Calculated properties

| Compound | Space group | Functional | Result |
|---|---|---|---|
| La2MgPd4Sn3 | P-4m2 | r2SCAN meta-GGA | CIELAB lightness L* 76; CIELAB red-green coordinate a* -5; CIELAB yellow-blue coordinate b* 19; CIELAB chroma C* 20 |
| BaCu4F12 | Im-3m | r2SCAN meta-GGA | CIELAB lightness L* 61; CIELAB red-green coordinate a* -12; CIELAB yellow-blue coordinate b* 5; CIELAB chroma C* 13 |
| Cs2PbCdF6 | Fm-3m | r2SCAN meta-GGA | electron effective mass for density of states calculations 2.1 m₀; effective conduction band density of states (300 K) 7.5e+19 cm^-3; spacing of the two lowest CBs 1.28 eV; effective mass of holes 0.94 m₀; mh* (DOS) 2.5 m₀; 300 K effective density of valence-band states NV 9.8e+19 cm^-3 |
| Cu2TiSn | P4/mmm | r2SCAN meta-GGA | CIELAB lightness L* 70; CIELAB red-green coordinate a* 7; CIELAB yellow-blue coordinate b* -3; CIELAB chroma C* 7 |
| BaSnOTe | Pnma | r2SCAN+rVV10 shifted to the HSE06 gap | calculated absorption edge offset above Eg 0.06 eV; direct absorption edge (α = 10 μm⁻¹) 2.07 eV; ideal PCE at 0.5 μm absorber thickness (direct transitions only) 29.4 % |
| TiTaMnCo | P4mm | r2SCAN meta-GGA | 400–700 nm absorption cross section per volume of a sphere in water in the small-particle limit 7.3 μm²/μm³; 700–1350 nm absorption cross section per volume of a sphere in water in the small-particle limit 3.8 μm²/μm³ |
| Ba3Zn2Ge2 | C2/m | r2SCAN meta-GGA | Im ε_inter at ħω = 0.5 eV 26; Im ε_inter at ħω = 0.75 eV 20; Im ε_inter at ħω = 1 eV 15; Im ε_inter at ħω = 1.25 eV 13; Im ε_inter at ħω = 1.5 eV 15; Im ε_inter at ħω = 2 eV 14 |
| CaNi4Zn8 | I4/mmm | r2SCAN meta-GGA | plasma energy 5.50 eV; √⟨v_F²⟩ 6.26 ×10⁵ m/s; ρ0 × λ 10.6 ×10⁻¹⁶ Ω m²; minimum plasma frequency 4.18 eV; highest plasma frequency ωp in any direction 6.06 eV; figure of merit ρλ along the optimal transport axis 8.88 ×10⁻¹⁶ Ω m² |